First-principles data

(100)-oriented In2ZnLaMg surface (I-4m2), 9.0 Å slab / BLYP / density of states within about 0.2 eV of the Fermi level: 0.668 states/eV per atom
(100)-oriented CoIr2Ru surface (I4/mmm), 7.5 Å slab / PBEsol (remark: doubtful) / density of states within about 0.2 eV of the Fermi level: 1.567 states/eV per atom
TiBi4 (C2/c), (001) surface, 9.0 Å film / PBEsol / density of states within about 0.2 eV of the Fermi level: 0.706 states/eV per atom
GaCa2GeAs (P21/m) / TM / density of states within about 0.2 eV of the Fermi level: 0.128 states/eV per atom
Fe2P (Pnma), (001) surface, 12.9 Å film / PBEsol / density of states within about 0.2 eV of the Fermi level: 0.923 states/eV per atom / spin polarisation near the Fermi level: -21.89 % / largest spin moment on one atom: 2.240 μB
AlAg6, (101) surface slab, approx. thickness: 9 Å, orientation: {771} (parent cubic basis) / HISS (remark: doubtful) / density of states within about 0.2 eV of the Fermi level: 0.252 states/eV per atom
(110)-oriented Ni2CoFe2Mn surface (P4mm), 6.9 Å slab / r²SCAN (remark: doubtful) / density of states within about 0.2 eV of the Fermi level: 0.792 states/eV per atom
BaPd2Ag4 (I4/mmm), (100) surface, 7.0 Å film / r2SCAN+SOC / density of states within about 0.2 eV of the Fermi level: 0.222 states/eV per atom
SrIrNiSb2 (P4/nmm) / PBEsol / density of states within about 0.2 eV of the Fermi level: 0.520 states/eV per atom
(100)-oriented SnPd2Ti surface (I4/mmm), 6.4 Å slab / HSE06 / density of states within about 0.2 eV of the Fermi level: 0.638 states/eV per atom
(100)-oriented Ir5Ru4V4 surface (I4/m), 9.7 Å slab / HSE06 / density of states within about 0.2 eV of the Fermi level: 0.684 states/eV per atom
Ca2MgNi2 (Immm), (100) surface, 12.4 Å film / vdW-DF-cx / density of states within about 0.2 eV of the Fermi level: 0.514 states/eV per atom